{"compound": "orthorhombic SnICl", "space_group": "Pmn21", "method": "rev-vdW-DF2", "density [g/cm³]": 4.66, "energy above competing phases [meV/atom]": 37}
{"compound": "trigonal Ba3C6F5", "space_group": "P3m1", "method": "r²SCAN", "energy of formation [eV per atom]": -2.23}
{"compound": "tetragonal Co3PtGa4", "space_group": "P4/mmm", "method": "r2SCAN, with independent particles", "film's extinction coefficient k at 193 nm": 2.59, "film's refractive index n at 193 nm": 2.50, "thickness for an optical density of 3 at 193 nm [nm]": 39}
{"compound": "trigonal WTeSe", "space_group": "P-3m1", "method": "HSE06", "calculated least direct gap [eV]": 0.84}